Simulation summary

Calculations on chromium sesquisulfide (Cr2S3) (R-3, rhombohedral) (under uniaxial strain of +1.6% in the [0001] direction) with DFT-LDA yield a magnetic moment per atom of 0.00 μ_B/atom.

Calculations on iron monosilicide (FeSi) (P2_13, cubic) (cell parameters taken from OsSi) with r²SCAN yield a magnetic moment per atom of 0.87 μ_B/atom. Experimentally, unstrained FeSi (phase not stated) has a saturation moment per atom of 0.1 μB (5 K, disordered alloy, per Fe atom, magnetisation measurements).

Calculations on CrVF6Cl2 (Fm-3m, cubic) with LAK yield a magnetic moment per atom of 0.30 μ_B/atom.

Calculations on VMoN2 (R-3m, rhombohedral) (cell parameters taken from TaMoN2) with r²SCAN (remark: doubtful) yield a magnetic moment per atom of 0.25 μ_B/atom.

Calculations on CrFeCuGa (P4mm, tetragonal) with GGA-PBEsol yield a magnetic moment per atom of 0.00 μ_B/atom.

Calculations on Cs2CoS2 (Ibam) with GGA-PBE yield a magnetic moment per atom of 0.60 μ_B/atom.

Calculations on Co6CuAl (P4/mmm, tetragonal) with GGA-PBE yield a magnetic moment per atom of 1.14 μ_B/atom.

With PBE+U, we obtain for La3Mn5TiO14 (P321, trigonal) a magnetic moment per atom of 0.87 μ_B/atom.

Calculations on chromium difluoride (CrF2) (P4_2/mnm, tetragonal) with r2SCAN+rVV10 (remark: not the ground state) yield a magnetic moment per atom of 0.00 μ_B/atom.

With PW91, we obtain for RuCo (Pm-3m, cubic) a magnetic moment per atom of 0.79 μ_B/atom.

Calculations on Ca2TiRuO6 (I4/m, tetragonal) with PBE+rVV10L yield a magnetic moment per atom of 0.20 μ_B/atom.

With GGA-PBEsol, we obtain for HfWTi2O8 (Imm2, orthorhombic) (under uniaxial strain of -0.8% in the [010] direction) a magnetic moment per atom of 0.14 μ_B/atom.